Computed values

Formula & Case & Theory & Remark & ⁷¹Ga C_Q magnitude averaged over all sites [MHz] & Mean absolute ⁷¹Ga quadrupolar coupling constant C_Q over the 22 sites coordinated by 4 O atoms [MHz] \\
\hline
low-density amorphous structure of InGaZnO$_{4}$ at 5.24 grams per cubic centimetre & 24 Ga atoms, defect-free, quenched sample 4 & DFT-r2SCAN & such values missed their lab check; a learned potential made the glass & 15.8 & 15.9 \\